Simulation summary

Calculations on Mn₂Fe₄Al₃In₃ (I4/mmm) with DFT (PBEsol) yield a Poisson's ratio ν_H in the Hill approximation of 0.357, a longitudinal sound velocity v_l (polycrystalline) of 4.335 km s⁻¹, an isotropic aggregate V_S of 2.045 km s⁻¹ and a Debye temperature from elastic constants of 284.2 K.

Calculations on CoAl₂ (Fm-3m) with PET-OMAD-S (machine-learned potential) yield a Poisson's ratio ν_H in the Hill approximation of 0.267, a longitudinal sound velocity v_l (polycrystalline) of 6.813 km s⁻¹, an isotropic aggregate V_S of 3.842 km s⁻¹ and a Debye temperature from elastic constants of 519.0 K.

With DFT (PBEsol), we obtain for Zr8CN (Fm-3m) a Poisson's ratio ν_H in the Hill approximation of 0.282, a longitudinal sound velocity v_l (polycrystalline) of 5.923 km s⁻¹, an isotropic aggregate V_S of 3.264 km s⁻¹ and a Debye temperature from elastic constants of 407.7 K.

With DFT (PBEsol), we obtain for IrPt₂Ni (Pmmm) a Poisson's ratio ν_H in the Hill approximation of 0.339, a longitudinal sound velocity v_l (polycrystalline) of 4.738 km s⁻¹, an isotropic aggregate V_S of 2.339 km s⁻¹ and a Debye temperature from elastic constants of 326.5 K.

With DFT (PBEsol), we obtain for V₆RuCo (Pm-3) a Poisson's ratio ν_H in the Hill approximation of 0.304, a longitudinal sound velocity v_l (polycrystalline) of 7.018 km s⁻¹, an isotropic aggregate V_S of 3.726 km s⁻¹ and a Debye temperature from elastic constants of 532.2 K.

With DFT (PBEsol), we obtain for Sc3AlN (Pm-3m) a Poisson's ratio ν_H in the Hill approximation of 0.189, a longitudinal sound velocity v_l (polycrystalline) of 8.283 km s⁻¹, an isotropic aggregate V_S of 5.131 km s⁻¹ and a Debye temperature from elastic constants of 658.3 K.

With DFT (PBEsol), we obtain for Sc₃InO (Pm-3m) a Poisson's ratio ν_H in the Hill approximation of 0.233, a longitudinal sound velocity v_l (polycrystalline) of 6.233 km s⁻¹, an isotropic aggregate V_S of 3.675 km s⁻¹ and a Debye temperature from elastic constants of 471.5 K.

With r2SCAN meta-GGA, we obtain for Ba₂TiTaO₆ (Fm-3m) a Poisson's ratio ν_H in the Hill approximation of 0.251, a longitudinal sound velocity v_l (polycrystalline) of 6.569 km s⁻¹, an isotropic aggregate V_S of 3.788 km s⁻¹ and a Debye temperature from elastic constants of 528.2 K.

With DFT (PBEsol), we obtain for LaHfNi₂ (Amm2) a Poisson's ratio ν_H in the Hill approximation of 0.352, a longitudinal sound velocity v_l (polycrystalline) of 3.644 km s⁻¹, an isotropic aggregate V_S of 1.739 km s⁻¹ and a Debye temperature from elastic constants of 220.6 K.

With DFT (PBEsol), we obtain for HfAuIn (F-43m) a Poisson's ratio ν_H in the Hill approximation of 0.300, a longitudinal sound velocity v_l (polycrystalline) of 4.044 km s⁻¹, an isotropic aggregate V_S of 2.163 km s⁻¹ and a Debye temperature from elastic constants of 257.5 K.

Calculations on Ti₄C₃N (Pm-3m) with HSE06 hybrid DFT yield a Poisson's ratio ν_H in the Hill approximation of 0.192, a longitudinal sound velocity v_l (polycrystalline) of 10.70 km s⁻¹, an isotropic aggregate V_S of 6.609 km s⁻¹ and a Debye temperature from elastic constants of 1015 K.

Calculations on TiMo₂SnS₈ (P2/m) with rVV10 yield a Poisson's ratio ν_H in the Hill approximation of 0.234.

With DFT (PBEsol), we obtain for Ag₂Al₂Se₃S (C2) (remark: doubtful: two programs disagree under PBEsol) a Poisson's ratio ν_H in the Hill approximation of 0.356 and a longitudinal sound velocity v_l (polycrystalline) of 4.084 km s⁻¹.

Calculations on RhAuCu₄ (F-43m) with HISS yield a Poisson's ratio ν_H in the Hill approximation of 0.331, a longitudinal sound velocity v_l (polycrystalline) of 4.462 km s⁻¹, an isotropic aggregate V_S of 2.244 km s⁻¹ and a Debye temperature from elastic constants of 318.8 K.

Calculations on Sc₂Rh₆B (Fm-3m) with DFT (PBEsol) yield a Poisson's ratio ν_H in the Hill approximation of 0.297, a longitudinal sound velocity v_l (polycrystalline) of 6.110 km s⁻¹, an isotropic aggregate V_S of 3.282 km s⁻¹ and a Debye temperature from elastic constants of 455.0 K.

Calculations on half-Heusler ScPtBi with PET-OMAD-S (machine-learned potential) yield a Poisson's ratio ν_H in the Hill approximation of 0.303, a longitudinal sound velocity v_l (polycrystalline) of 3.867 km s⁻¹, an isotropic aggregate V_S of 2.056 km s⁻¹ and a Debye temperature from elastic constants of 243.1 K.

Calculations on Zr₂AuZn (Pmm2) with DFT (PBEsol) yield a Poisson's ratio ν_H in the Hill approximation of 0.392, a longitudinal sound velocity v_l (polycrystalline) of 4.014 km s⁻¹, an isotropic aggregate V_S of 1.692 km s⁻¹ and a Debye temperature from elastic constants of 215.6 K.

Calculations on K₂TiTaO₆ (Fm-3m) with HSE06 hybrid DFT yield a Poisson's ratio ν_H in the Hill approximation of 0.246, a longitudinal sound velocity v_l (polycrystalline) of 7.862 km s⁻¹, an isotropic aggregate V_S of 4.561 km s⁻¹ and a Debye temperature from elastic constants of 652.0 K.

With DFT (PBEsol), we obtain for Cu₆Zn₂N (Fm-3m) a Poisson's ratio ν_H in the Hill approximation of 0.378, a longitudinal sound velocity v_l (polycrystalline) of 4.965 km s⁻¹, an isotropic aggregate V_S of 2.203 km s⁻¹ and a Debye temperature from elastic constants of 327.9 K.

Calculations on V₃Ru (Pm-3n) with DFT (PBEsol) yield a Poisson's ratio ν_H in the Hill approximation of 0.328, a longitudinal sound velocity v_l (polycrystalline) of 6.786 km s⁻¹, an isotropic aggregate V_S of 3.436 km s⁻¹ and a Debye temperature from elastic constants of 486.2 K.

With DFT (PBEsol), we obtain for TaTi3C4 (Pm-3m) a Poisson's ratio ν_H in the Hill approximation of 0.208, a longitudinal sound velocity v_l (polycrystalline) of 8.670 km s⁻¹, an isotropic aggregate V_S of 5.264 km s⁻¹ and a Debye temperature from elastic constants of 798.8 K.

Calculations on CrFe2ScN (P4/mmm) with DFT (PBEsol) (remark: doubtful: the cell isn't fully relaxed) yield a Poisson's ratio ν_H in the Hill approximation of 0.260, a longitudinal sound velocity v_l (polycrystalline) of 7.254 km s⁻¹, an isotropic aggregate V_S of 4.134 km s⁻¹ and a Debye temperature from elastic constants of 615.7 K.

Calculations on TiNbMo₄ (F-43m) with DFT (PBEsol) yield a Poisson's ratio ν_H in the Hill approximation of 0.374, a longitudinal sound velocity v_l (polycrystalline) of 5.913 km s⁻¹, an isotropic aggregate V_S of 2.655 km s⁻¹ and a Debye temperature from elastic constants of 349.5 K.

With DFT (PBEsol), we obtain for SnPbTi2O6 (I4mm) (remark: doubtful: two programs disagree under PBEsol) a Poisson's ratio ν_H in the Hill approximation of 0.267, a longitudinal sound velocity v_l (polycrystalline) of 4.363 km s⁻¹, an isotropic aggregate V_S of 2.459 km s⁻¹ and a Debye temperature from elastic constants of 346.9 K.

With DFT (PBEsol), we obtain for MoNi₃ (Pmmm) a Poisson's ratio ν_H in the Hill approximation of 0.324, a longitudinal sound velocity v_l (polycrystalline) of 6.250 km s⁻¹, an isotropic aggregate V_S of 3.191 km s⁻¹ and a Debye temperature from elastic constants of 470.9 K.

Calculations on CuIr₃ (Cmmm) with DFT (PBEsol) yield a Poisson's ratio ν_H in the Hill approximation of 0.306, a longitudinal sound velocity v_l (polycrystalline) of 5.139 km s⁻¹, an isotropic aggregate V_S of 2.717 km s⁻¹ and a Debye temperature from elastic constants of 379.0 K.

Calculations on NbPt₂ (Fd-3m) with HSE12 yield a Poisson's ratio ν_H in the Hill approximation of 0.327, a longitudinal sound velocity v_l (polycrystalline) of 5.029 km s⁻¹, an isotropic aggregate V_S of 2.547 km s⁻¹ and a Debye temperature from elastic constants of 335.7 K.

Calculations on Ba₃PtN (Pm-3m) with vdW-DF2 yield a Poisson's ratio ν_H in the Hill approximation of 0.289, a longitudinal sound velocity v_l (polycrystalline) of 3.087 km s⁻¹, an isotropic aggregate V_S of 1.681 km s⁻¹ and a Debye temperature from elastic constants of 172.6 K.

Calculations on OsSe2 (Pa-3) with PET-OMAD-S (machine-learned potential) yield a Poisson's ratio ν_H in the Hill approximation of 0.244, a longitudinal sound velocity v_l (polycrystalline) of 5.126 km s⁻¹, an isotropic aggregate V_S of 2.982 km s⁻¹ and a Debye temperature from elastic constants of 380.0 K.

With DFT (PBEsol), we obtain for ordered Ti₀.₂₅Hf₀.₂₅Zr₀.₅ (Cmmm) a Poisson's ratio ν_H in the Hill approximation of 0.340, a longitudinal sound velocity v_l (polycrystalline) of 4.299 km s⁻¹, an isotropic aggregate V_S of 2.116 km s⁻¹ and a Debye temperature from elastic constants of 257.4 K.

With DFT (PBEsol), we obtain for ordered Sr₀.₅Ca₀.₅Al (Amm2) a Poisson's ratio ν_H in the Hill approximation of 0.222, a longitudinal sound velocity v_l (polycrystalline) of 4.769 km s⁻¹, an isotropic aggregate V_S of 2.852 km s⁻¹ and a Debye temperature from elastic constants of 307.2 K.

Calculations on Au3N (Pm-3m) with DFT (PBEsol) yield a Poisson's ratio ν_H in the Hill approximation of 0.408, a longitudinal sound velocity v_l (polycrystalline) of 3.393 km s⁻¹, an isotropic aggregate V_S of 1.337 km s⁻¹ and a Debye temperature from elastic constants of 168.9 K.